Simulation summary

At the MGGAC level, tetragonal Br$_5$ClCrCs$_2$ in I4mm (antiferromagnetic order between adjacent (001) planes) shows a density of states within about 0.4 eV of the Fermi energy of 1.321 states/eV per atom and a maximum spin magnetic moment on a single atom of 2.870 μB.
According to PBEsol, hexagonal Bi$_4$Zr$_5$ in P6$_3$/mcm has a density of states within about 0.4 eV of the Fermi energy of 0.671 states/eV per atom.